HSE06 predicts that Ga2Al2NP3 (P3m1) has a theoretical widest band gap in the vicinity of the Fermi level of 0.913 eV and a theoretical highest occupied to lowest unoccupied eigenvalue gap of 0.913 eV.
PET-OMat-S (machine-learned potential) predicts that Sr3MgIn2 (P4/mmm) (remark: doubtful: it relaxed to a cell whose proportions differ from the given one's by over 8%; without LO-TO splitting) has a maximum zone-center phonon frequency (no LO-TO splitting) of 156 cm-1.
GGA-PBEsol gives the (110) surface of MnPt2Al (P4/mmm) (8.0 Å film) (remark: not the ground state) a mean NN distance of 2.586 Å, a separation of the film's two opposite outermost atomic planes of 6.487 Å and a shortest interatomic distance of 2.482 Å.
optB88-vdW gives a (0 1 0) slab of silicon disulfide (Pna2₁, no. 33) (11.6 Å thin film) an IP of 6.87 eV.
GGA-PBEsol predicts that a (11-20) slab of AuCuGa₂O₄ (P-6m2, no. 187) (6.0 Å thin film) has an E_vac − E_CBM of 4.48 eV.
GGA-PBEsol predicts that Ta substituting for Pd in L12 Pd3Sn (Pm-3m) (1 in 24) (remark: doubtful) has a substitution energy E_sub of 0.93 eV.
LDA+SOC predicts that a (1 1 0) slab of MgSc₂Mn (P4/mmm, no. 123) (4.5 Å thin film) (remark: doubtful: it includes the strain energy of another functional's geometry) has a surface formation energy of 1.34 J/m2.
GGA-PBEsol predicts that neutral lanthanum on the magnesium site in Mg₃La₃PdAu₂ (P31m, no. 157) (54-atom cell, μi = μi(pure element)) has a formation enthalpy of 0.59 eV.